First-principles data

1. interstitial hydrogen near the interfaces of a HfO2/SiO2 bilayer dielectric on Si(110), 1.2 Å into the Si from interface 1, the upper (110) face of Si against SiO2, bonded to 1 O at charge +1, bonded to 1 Si at charge -1: DFT-HSE06 (remark: one site in one model; a metastable level; its depth differs with its charge; this method missed its lab check) thermodynamic transition level ε(+1/0) relative to the Si valence band maximum 0.92 eV, depth of the (+1/0) transition level below the Si conduction band edge 0.20 eV, (+1/0) charge transition level above the VBM of amorphous SiO2 4.46 eV, (+1/0) charge transition level below the CBM of amorphous SiO2 3.01 eV, (+1/0) charge transition level above the VBM of amorphous HfO2 3.78 eV, (+1/0) charge transition level below the CBM of amorphous HfO2 1.78 eV
2. gaseous GaCl2(NiPr2), name: dichloro(diisopropylamido)gallium: ωB97M-V without VV10//ωB97X-D3(BJ) (remark: not checked against measurements) mean static electronic polarizability ⟨α⟩ 20.4 Å³
3. InP, Pt_i defect, charge state q = 0: DFT-HSE06 (remark: from a small supercell, whose images affect the defect strongly) Pt–P interatomic distance (2 closest P neighbours) 2.38 Å, d(Pt–In) to the closest In atom 2.56 Å, d(Pt–P) for the 3rd nearest P atom 2.69 Å, 2nd to 3rd shortest Pt–In interatomic distance 2.75 Å
4. α-cristobalite SiO2(101) surface with 4.9 single silanols/nm², etch step (*CH2)SiF(CH3)2 + HCl(g) → *CH3 + SiClF(CH3)2(g) (HCl breaking the last Si-C back bond), 1.63 nm² surface cell: r²SCAN+rVV10 zero-point contribution to the activation barrier measured from the adsorbed reactant -0.02 eV, zero-point energy correction to the TS energy with respect to the isolated reactants 0.03 eV, vibrational zero-point correction to ΔE_ads of the unreacted molecule 0.05 eV, ZPVE term in ΔE_r (sep. reactants → sep. products) 0.10 eV
5. CdI2-type HfS2, Ag_i defect, using elemental reference phases for the atomic chemical potentials: r²SCAN+rVV10 with HSE06 band edges (remark: a lower state may be missing; not checked against measurements) ΔH_f (E_F = E_VBM + E_g/2) 0.05 eV, most stable charge state with the Fermi level at midgap 1 e
6. monoclinic HfO2 (P21/c), N on O's site next to Ti on Hf's site, charge +2, spin 1/2, on the O site with 3 Hf at a mean 2.08 Å, about C1 symmetry, nucleus: Hf with 6 O at 2.04 to 2.23 Å and 1 N at 2.34 Å, 2.34 Å from the atom with the most spin: DFT-HSE06 (remark: hardly checked against measurements for such a metal; the isotropic part lacks core polarization) principal component of A(¹⁷⁷Hf) with the smallest absolute value -10.4 MHz, ¹⁷⁷Hf principal hyperfine coupling constant (middle by magnitude) -10.8 MHz, largest-magnitude principal value of the ¹⁷⁷Hf hyperfine tensor -12.1 MHz
7. cuprite (Cu2O), N_O defect, total magnetization (μB): 2 for q = +1, 1 for q = 0: HISS ΔQ (+1/0) 3.06 amu^½ Å, largest atomic displacement between the +1 and 0 charge states 0.17 Å
8. Au (Fm-3m), interstitial O at the 1/2⟨110⟩ 60° dislocation, Burgers vector 1/2⟨110⟩, line along ⟨110⟩, glide plane (111), one defect per 8.7 Å of line: DFT-PBEsol (remark: the same calculation in r2SCAN missed its lab check in other metals) dislocation binding energy E_b (E_b > 0 means attraction) 0.57 eV
9. corundum (Al2O3), Y_Al–V_O complex, charge -1, spin 1/2, about C1 symmetry, nucleus: O with 4 Al at 1.84 to 2.05 Å, 2.99 Å from the atom with the most spin: DFT-HSE06 ¹⁷O A_iso -56.4 MHz, axial component of the ¹⁷O hyperfine tensor, (A∥ − A_iso)/2 -5.02 MHz, C_Q(¹⁷O) 2.59 MHz, EFG asymmetry parameter η 0.43, spin density integrated over the atom's Voronoi cell 0.042 electrons, spin-up minus spin-down s occupation in the atom's PAW sphere 0.006 electrons
10. amorphous In-Ga-Zn oxide (In:Ga:Zn = 1:4:1), O atom (bonded to 3 Ga; 1.62 Å from the defect) at interstitial H (charge -1; as a hydroxyl; nearest metals Zn at 2.4 Å, Ga at 2.4 Å, Ga at 2.4 Å, Ga at 2.5 Å and Ga at 2.7 Å): DFT-r2SCAN (remark: such values missed their lab check; a learned potential made the glass; metals trap two of the electrons, and in HSE06 such forms are almost never as stable as charge +1; includes a lasting rearrangement of the glass) ¹⁷O QCC (C_Q) 5.17 MHz, EFG asymmetry parameter η 0.24
11. fluorinated ZnO(10-10) surface of wurtzite, 11.9 F per nm², Cl atom (bonded to 2 Zn of the surface) of reacted HCl (split into Cl (on Zn) and H (on O)), adsorption density 0.75 nm⁻²: r²SCAN ΔSCF on r²SCAN+rVV10 geometries (remark: not checked against measurements; the surface is metastable, as it has a lower form; other products may be lower) Cl 2p3/2 XPS chemical shift referenced to the Cl atom bonded to H in the free HCl molecule -1.67 eV, initial-state contribution to the chlorine 2p3/2 chemical shift from chlorine bonded to hydrogen in HCl vapour 0.88 eV, core-hole screening part of the Cl 2p3/2 CLS relative to Cl bonded to H in an isolated HCl molecule -2.55 eV
12. F on N's site with added H near the interface of Al2O3 on GaN(0001), 0.4 Å from the Al2O3/Ga-face GaN(0001) interface (interface 1), on the GaN side: DFT-HSE06 (remark: one site in one model; a metastable level; this method missed its lab check) thermodynamic charge transition level ε(+3/+2) referenced to the GaN valence band maximum 2.32 eV, thermodynamic charge transition level ε(+2/+1) referenced to the GaN valence band maximum 0.93 eV
13. interface model of monoclinic HfO2(001) on a-SiO2, O vacancy with added 2 F (charge 0; 0.1 Å into the amorphous SiO2 from the interface; nearest its centre are F at 1.1 Å, F at 1.4 Å and Si at 2.0 Å) in a stack: PBEsol on HSE06 geometries (remark: atoms' shifts narrowly missed their lab check; one small model of the interface; atoms move off their sites) defect-induced O 1s BE shift without final-state effects (one atom 3.2 Å from the defect center, lower signed value of the 2 site types there) -0.78 eV, defect-induced O 1s BE shift without final-state effects (one atom 3.2 Å from the defect center, higher signed value of the 2 site types there) 0.01 eV, defect-induced O 1s BE shift without final-state effects (one atom 3.3 Å from the defect center, lower signed value of the 2 site types there) -0.18 eV, defect-induced O 1s BE shift without final-state effects (one atom 3.3 Å from the defect center, higher signed value of the 2 site types there) 0.14 eV, initial-state O 1s XPS shift produced by the defect at a single atomic site 3.4 Å from its center -0.15 eV, initial-state O 1s XPS shift produced by the defect at a single atomic site 3.5 Å from its center -0.09 eV
14. gas-phase reaction PtH(CH3)(COD) + BH3 → PtH2(COD) + BH2CH3, cod: 1,5-cyclooctadiene: PBE0-D3(BJ)//ωB97X-D3(BJ) (remark: not checked against measurements) enthalpy barrier at 298 K with respect to the free reactants on the singlet potential energy surface -28.8 kJ mol⁻¹
15. CuCl2(001) facet, reaction Cu(PF3)* + 2 Cl* → Cu vacancy + CuCl2(PF3)(g) at a top Cu atom (originally bonded to 4 Cl), 1.67 nm² surface cell: r²SCAN+rVV10 (remark: not checked against measurements; a lower magnetic state may exist; a state may be metastable) energy change on desorption of the etch product 2.36 eV
16. amorphous Ga-Zn oxide (Ga:Zn = 2:1), O atom (bonded to 2 Ga and 1 Zn at 1.82 to 1.99 Å) (the lower in coupling of 2 such), defect-free, quenched sample 6: r²SCAN with semicore states (remark: such values missed their lab check; a learned potential made the glass; the sign means little, as η is near 1) ¹⁷O QCC (C_Q) 5.31 MHz
17. O vacancy capturing one H in amorphous In-Mg-O (In:Mg = 5:1): DFT-HSE06 (remark: a learned potential made the glass; not checked against measurements; only 6 of 12 sites gave a value; leaves out levels buried in the valence band; some of its traps are shallow in r2SCAN, and may ionise in a larger cell) σ_sites of the occupied KS defect level, charge -1 0.39 eV
18. Sb-doped MgZnO2 (Pmc2₁) with 3.12% of the Mg sites replaced by Sb (6.6×10²⁰ cm⁻³), ordered alloy, neutral dopants in a periodic supercell, undoped r2SCAN lattice parameters, without SOC: DFT-r2SCAN (remark: not checked against measurements) Fermi level relative to the conduction band minimum of the undoped host at the same electron concentration with a jellium background 0.754 eV
19. CF3C(O)CC(CF)O* → CC(O)CC(CF3)O* + F* on Al/Cu-terminated θ-CuAl2(101): harmonic transition-state theory on r²SCAN+rVV10//rev-vdW-DF2 (remark: the same calculation in rev-vdW-DF2 missed its lab check on barriers) log10(k_f/s⁻¹) at 200 °C 11.1, log10(k_f/s⁻¹) at 300 °C 11.5, log10(k_f/s⁻¹) at 400 °C 11.8, log10 of the reverse rate constant in s⁻¹ at 300 °C, per site at unit coverages -10.3
20. MgZn7Se8 (F-43m), W on Zn's site, an ordered alloy, on the 4b site with 4 Se neighbours at a mean 2.47 Å: DFT-r2SCAN (remark: this charge state isn't settled) Q_Bader(W), q = +1 1.20 e
21. bixbyite In2O3 (Ia-3), Hf on In's site next to interstitial O, charge 0, spin 1/2, on the In site with 6 O at a mean 2.19 Å, about C1 symmetry, nucleus: In with 6 O at 2.10 to 2.23 Å, 2.1 Å from the atom with the most spin: DFT-HSE06 (remark: this charge is never the stable one) e²Qq/h of ¹¹⁵In 187 MHz, EFG asymmetry parameter η 0.34, spin density integrated over the atom's Voronoi cell -0.006 electrons, spin-up minus spin-down s occupation in the atom's PAW sphere -0.003 electrons, p-projected spin magnetization within the atom's PAW sphere -0.004 electrons
22. Cu-for-Si substitution at the CSL interface of tetragonal MoSi2(110) and TiN(111) (N-terminated), one solute per 0.71 nm² of interface, lattice-matched at 4:9 surface cells with a 0.1° twist, mismatch strain of 0.9% and 0.6% taken up by TiN: DFT-r2SCAN (remark: this method missed its lab check; an idealized interface, with no sites tried inside the TiN; the fracture surfaces are metastable) Rice-Wang change in cleavage work per impurity atom (negative when embrittling), impurity left on the TiN side of the cleaved interface -0.29 eV, ΔW_sep/A, solute on the TiN fracture surface -0.07 J/m²
23. amorphous Ga-Zn oxide (Ga:Zn = 5:1), Ga atom (bonded to 4 O; 3.10 Å from the defect) at interstitial H (charge -1; as H on metal; nearest metals Ga at 1.7 Å, Zn at 1.7 Å, Ga at 3.0 Å, Ga at 3.1 Å and Ga at 3.2 Å): LAK on r²SCAN geometries (remark: such values missed their lab check; a learned potential made the glass; usually not the lowest form at this charge; includes a lasting rearrangement of the glass) C_Q(⁷¹Ga) -13.6 MHz
24. bilayer of ZrSSe (S-Zr-Se from the bottom) on ZrSSe (Se-Zr-S from the bottom) in AcB BcA stacking, stacking listed bottom to top, anions in uppercase: r²SCAN+rVV10 (remark: not checked against measurements) energy relative to AcB CaB stacking 63.29 meV per unit cell, vdW gap d_vdW (atomic plane to atomic plane) 3.565 Å
25. rhombohedral LaAlO3 (R-3c), Ca on La's site next to a vacancy of O, in its lowest form at each charge: DD-r²SCAN (remark: not checked against measurements) trap level E_t − E_v (+1/0) 4.27 eV
26. solid Cr(C10H9)2 (C10H9 has SMILES Cc1cc2cccc[c-]2c1), molecular crystal, space group P21/c, Z = 2 in the primitive cell: r²SCAN-D4//rev-vdW-DF2 (remark: the same calculation in rev-vdW-DF2 missed its lab check on differences between like compounds) static-lattice sublimation energy 114.3 kJ mol⁻¹, latent heat of sublimation at 298 K 109.4 kJ mol⁻¹, static sublimation energy (D4 dispersion term only) 74.2 kJ mol⁻¹
27. Sn interstitial in a-ZrO2, charge q = +4, E_F − E_VBM = E_g/2, mean of the per-cell minimum-energy sites: DFT-r2SCAN (remark: not checked against measurements; a learned potential made the glass) solution energy with bulk tin as the reference state -0.39 eV, insertion energy relative to an isolated Sn atom -3.52 eV
28. amorphous In-Ga oxide (In:Ga = 1:2), O atom (bonded to 1 In and 2 Ga at 1.84 to 2.09 Å), defect-free, quenched sample 5: LAK on r²SCAN geometries (remark: such values missed their lab check; a learned potential made the glass) ¹⁷O QCC (C_Q) 5.10 MHz
29. the reaction SiH2Cl2* → SiHCl2* + H* on Si-terminated tetragonal WSi2(112) precovered with 6.4 Br per nm², 1.24 nm² cell: optB88-vdW//rev-vdW-DF2 (remark: the same calculation in rev-vdW-DF2 missed its lab check on clean surfaces' barriers; the surface itself rearranges; an adsorbed state may be short-lived; the layer has a lower arrangement that the search missed; the barrier may be too high, as the path starts above the reactants' lowest state; the layer rearranges into a higher form than its reference, and a lower one may exist) forward activation barrier from the adsorbed reactant 1.67 eV
30. reactant complex of the gas-phase oxidative addition Ru(Me-amd)2(CO) + CH4 → RuH(Me-amd)2(CH3)(CO), singlet; Me-amd: N,N'-dimethylacetamidinate: ωB97X-D3(BJ) relative entropy at 298 K and 1 bar (vs. separated reactants) -109.8 J/(mol K), Hirshfeld charge of the first reactant fragment -0.04 e
31. CaF2 (Fm-3m), Na on Ca's site next to a vacancy of F, charge 0, atom: Na with 7 F at 2.28 to 2.40 Å, part of the defect: PBEsol ΔSCF on r²SCAN geometries (remark: such values missed their lab check, which had only other elements) ΔE_B(Na 1s) relative to Na_Ca (q = -1) 0.47 eV
32. amorphous Ta2O5 with 4.7 OH groups per square nanometer, reaction O-Ti(OiPr)3* + H2O → O-Ti(OH)(OiPr)2* + iPrOH (co-reactant's ligand exchange; following O-H* + Ti(OiPr)4 → O-Ti(OiPr)3* + iPrOH; the grafted Ti is bonded to two O and one OH of the surface), 1.27 nm² surface cell: r²SCAN+rVV10 (remark: not checked against measurements; one patch of a glass that a learned potential made) pre-reaction adsorption energy, negative when bound -0.74 eV, reaction energy with both reactants and products at infinite separation 1.05 eV, energy change from the separated reactants to the separated products, at the energetically preferred site found 0.12 eV, reaction energy from separated reactants to adsorbed products, before desorption 0.15 eV, product desorption energy 0.91 eV